TiSi3C4 in Amm2, Nb_Ti, on 1 of 6 sublattice sites by r²SCAN+D3(BJ)-ATM → substitution energy 1.79 eV
Cr2GaC MAX phase in P63/mmc, Hg substituting for Ga, 1 in 8 by r²SCAN+rVV10 (remark: doubtful: the cells may be in different spin or electronic states, so their differences needn't come from the stated change) → substitution energy 0.11 eV
A15 Ta3Sn, Si_Sn, on 1 of 8 sublattice sites by optB88-vdW (remark: doubtful: it includes the strain energy of another functional's geometry) → substitution energy -1.23 eV
ordered In0.4Ga0.2Al0.4As in I-4m2, Hg_Al, on 1 of 6 sublattice sites by PBEsol (remark: doubtful: it relaxed to a cell whose proportions differ from the given one's by over 8%) → substitution energy 1.68 eV
ZnFePO5 in P-1, As_P, on 1 of 4 sublattice sites by PBEsol → substitution energy 3.74 eV
CaAu2In in Fm-3m, Hg_Au, on 1 of 16 sublattice sites by PET-OMAD-S (machine-learned potential) → substitution energy 0.24 eV
YSc3In3N7 in Cm, Sn substituting for In (site 2 of 3), 1 in 9 by MACE-MPA-0+D3(BJ) (machine-learned potential) → substitution energy 0.56 eV
RhPdIn2 in P4/mmm, Cd_In, on 1 of 16 sublattice sites by PBEsol → substitution energy 0.09 eV
In2GaP2As in Cm, Sb_P (site 2 of 4), on 1 of 12 sublattice sites by r2SCAN → substitution energy 0.78 eV
tetradymite (Bi2Te2S), Si_Bi, on 1 of 14 sublattice sites by rVV10 → substitution energy 1.43 eV
Y2CoZn in Fm-3m, Cu substituting for Co, 1 in 8 by PET-OMat-S (machine-learned potential) → substitution energy -0.32 eV
Ba2WO5 in Pnma, S_O (site 3 of 4), on 1 of 20 sublattice sites by r2SCAN → substitution energy 3.14 eV